{"compound": "the reaction Rh(EtCp)(cod)* → Rh(cyclo[CCH2CH2CHCHCH2CH2CH])(EtCp)* + H* on Rh(211)", "system": "cod: 1,5-cyclooctadiene", "method": "RPBE//rev-vdW-DF2", "remark": "the reactant is unbound in this method, so this means little", "activation barrier relative to the adsorbed reactant [eV]": 0.61}
{"compound": "elementary step CH3C(CH)O* + * → CH3CO* + CH* on Ir(211)", "method": "optB88-vdW//rev-vdW-DF2", "remark": "the same calculation in rev-vdW-DF2 missed its lab check", "activation barrier relative to the adsorbed reactant [eV]": 1.09}
{"compound": "reaction Ru(chd)(CO)3* → Ru(CO)3* + chd* on Ru(0001) precovered with 3.8 NH per nm²", "system": "1.59 nm² cell, chd: 1,3-cyclohexadiene", "method": "r2SCAN+rVV10//rev-vdW-DF2", "remark": "the same calculation in rev-vdW-DF2 missed its lab check on clean surfaces' barriers; the barrier may be too high, as the path starts above the reactants' lowest state; only an estimate, as no saddle converged", "activation barrier relative to the adsorbed reactant [eV]": 2.47, "E_a,app (from the gas-phase reactant) [eV]": -1.32}
{"compound": "the reaction CHCHCH* → C2H2* + CH* on Ni/Si-terminated NiSi(111)", "method": "r2SCAN+rVV10//rev-vdW-DF2", "remark": "the same calculation in rev-vdW-DF2 missed its lab check; a much lower path may exist", "activation barrier relative to the adsorbed reactant [eV]": 1.60}
{"compound": "the reaction SiHOCH(CH3)2* → CH3CH(CH3)O* + SiH* on Si-terminated C49-TiSi2(021) (axes a < c < b)", "method": "r2SCAN+rVV10//rev-vdW-DF2", "remark": "the same calculation in rev-vdW-DF2 missed its lab check; the surface itself rearranges", "activation barrier relative to the adsorbed reactant [eV]": 0.11}
{"compound": "elementary step CH2CH* + * → CH2C* + H* on tetragonal WSi2(112) with Si termination", "method": "optB88-vdW//rev-vdW-DF2", "remark": "the same calculation in rev-vdW-DF2 missed its lab check; the barrier may be too low, as DFT didn't follow the whole path", "activation barrier relative to the adsorbed reactant [eV]": 1.04}
{"compound": "CH2C(O)CHO* dissociation to CH2C(O)CO* + H* at the (111) surface of copper", "method": "RPBE//rev-vdW-DF2", "activation barrier relative to the adsorbed reactant [eV]": 1.04}
{"compound": "reaction Mo(CH2CHCH2)(Cp)* → Mo(Cp)* + CH2CHCH2* on Mo(111)", "method": "r2SCAN+rVV10//rev-vdW-DF2", "remark": "the same calculation in rev-vdW-DF2 missed its lab check; the barrier may be too low, as DFT didn't follow the whole path", "activation barrier relative to the adsorbed reactant [eV]": 0.28}
{"compound": "elementary step AlCl2F* → AlClF* + Cl* at the Al/Rh-terminated (110) surface of RhAl", "method": "optB88-vdW//rev-vdW-DF2", "remark": "the same calculation in rev-vdW-DF2 missed its lab check; the saddle has no imaginary mode on a rigid slab", "activation barrier relative to the adsorbed reactant [eV]": 0.19, "E_a,app (from the gas-phase reactant) [eV]": -1.88}
{"compound": "surface decomposition of CH3NC(CH3)N* to CH3NC(CH2)N* + H* on the Al termination of RuAl(100)", "method": "RPBE//rev-vdW-DF2", "remark": "the program warned about an electronic state", "activation barrier relative to the adsorbed reactant [eV]": 1.53}
{"compound": "the reaction MoCp2* → Mo(cyclo[CCHCHCHCH])(Cp)* + H* on Mo/N-terminated β-Mo2N(001)", "method": "optB88-vdW//rev-vdW-DF2", "remark": "the same calculation in rev-vdW-DF2 missed its lab check", "activation barrier relative to the adsorbed reactant [eV]": 0.29}
{"compound": "CH3Br(ads) → CH3(ads) + Br(ads) on Al-terminated γ-TiAl(110)", "method": "r2SCAN+rVV10//rev-vdW-DF2", "remark": "the same calculation in rev-vdW-DF2 missed its lab check; the slab's lower magnetic state isn't used", "activation barrier relative to the adsorbed reactant [eV]": 0.80, "E_a,app (from the gas-phase reactant) [eV]": 0.40}
{"compound": "PF3* dissociation to PF2* + F* at the (0001) surface of cobalt", "method": "RPBE//rev-vdW-DF2", "activation barrier relative to the adsorbed reactant [eV]": 1.20, "E_a,app (from the gas-phase reactant) [eV]": 0.35}
{"compound": "elementary step CHNC(CH3)NC* → CH3C(N)NC* + CH* on CoAl(110) with mixed Al/Co termination", "method": "RPBE//rev-vdW-DF2", "activation barrier relative to the adsorbed reactant [eV]": 1.14}
{"compound": "dissociation of adsorbed SiClI2 into adsorbed SiClI and adsorbed I on the Ru/Si-terminated (110) surface of CsCl-type RuSi", "method": "optB88-vdW//rev-vdW-DF2", "remark": "the same calculation in rev-vdW-DF2 missed its lab check", "activation barrier relative to the adsorbed reactant [eV]": 0.48}
{"compound": "Cu(CF3C(O)CC(CF3)O)* → Cu* + CF3C(O)CC(CF3)O* over the Al-terminated θ-CuAl2 (001) surface", "method": "r2SCAN+rVV10//rev-vdW-DF2", "remark": "the same calculation in rev-vdW-DF2 missed its lab check", "activation barrier relative to the adsorbed reactant [eV]": 0.50}